First-principles data

r2SCAN+D3(BJ)-ATM+SOC run on Cd3Zn2Se2Te3 [Imm2], +2% biaxial strain in the (010) plane, other dimensions held finished: computed smallest direct gap = 0.723 eV